Computed values

Formula & Symmetry & Functional & Superconducting temperature by anisotropic Eliashberg theory [K] \\
\hline
YTh & P4/mmm & anisotropic Eliashberg theory in PBEsol & 2.9 \\
LaAgBi2 & P4/nmm & anisotropic Eliashberg theory in PBEsol & 0.2 \\
In2Pb4Sn & R-3m & anisotropic Eliashberg theory in PBEsol & 5.6 \\
NaSrAg4 & F-43m & anisotropic Eliashberg theory in PBEsol & 0.0 \\
SrPtTl2 & Cmcm & anisotropic Eliashberg theory in PBEsol & 0.6 \\
Sr2GaAlSi2 & Pmm2 & anisotropic Eliashberg theory in PBEsol & 6.2 \\
Zr2Be & I4/mcm & anisotropic Eliashberg theory in PBEsol & 8.6 \\
CaYMg2 & Fm-3m & anisotropic Eliashberg theory in PBEsol & 0.0 \\
AcThBiSb & R3m & anisotropic Eliashberg theory in PBEsol & 0.0 \\
Ra3Pt2 & R-3m & anisotropic Eliashberg theory in PBEsol & 0.0 \\
SrNiSb & P-6m2 & anisotropic Eliashberg theory in PBEsol & 0.0 \\
RaAu2 & I4_1/amd & anisotropic Eliashberg theory in PBEsol & 0.0 \\